Simulation summary

FeRh2In(1 1 0) surface (Fm-3m, cubic), 8.7 Å thick layer / HSE12s / work function Φ: 4.4 eV
TiPt6Ga (P4/mmm), neutral N interstitial, 32-atom cell / r²SCAN / DOS within ~0.4 eV of EF: 0.481 states/eV per atom
ordered ZnSe0.4Te0.6(1 0 0) surface (Imm2, orthorhombic), 6.3 Å thick layer / PBEsol / E_surf: 0.4 J m-2
YPd2Ga (Pnma), (100) surface, 7.3 Å film / PBEsol / work function Φ: 4.4 eV
CuCd2InSe4(0 1 0) surface (Cm, monoclinic), 4.2 Å thick layer / r²SCAN / mean nearest-neighbour distance: 2.456 angstrom / separation of the film's two opposite outermost atomic planes: 2.749 angstrom / min. internuclear distance: 2.334 angstrom
InGa3Al4Se8 (P3m1), Pb substituting for Ga (site 3 of 3), 1 in 9 / HSE06+D3(BJ) (remark: doubtful) / computed largest gap near EF: 0.766 eV / cell spin magnetic moment: 1 Bohr magnetons
NaBa2RuO6(1 1 0) surface (Fm-3m, cubic), 5.8 Å thick layer / PBEsol+DMFT / largest paramagnetic-state d-shell local moment at long times: 0.658 Bohr magnetons / largest instantaneous d-shell magnetic moment: 1.763 Bohr magnetons / effective mass enhancement: 1.700
CaPd2In7(1 0 0) surface (I4/mmm, tetragonal), 6.9 Å thick layer / PBEsol / work function Φ: 4.0 eV